DFT results

| Crystal | Case | Method | Remark | Result |
|---|---|---|---|---|
| gaseous ZnHBr | name: bromohydridozinc | r²SCAN-D4//ωB97X-D3(BJ) | not checked against measurements | vertical IE 10.70 eV; AIE 10.59 eV; adiabatic electron affinity E$_{ea}$ 0.48 eV; vertical detachment energy of the anion 1.57 eV |
| gaseous GaCl(OiPr) | name: chloro(isopropoxo)gallium | ωB97M-V//ωB97X-D3(BJ) | not checked against measurements | vertical IE 8.54 eV; vertical electron affinity 1.94 eV; adiabatic electron affinity E$_{ea}$ 2.77 eV; vertical detachment energy of the anion 3.39 eV |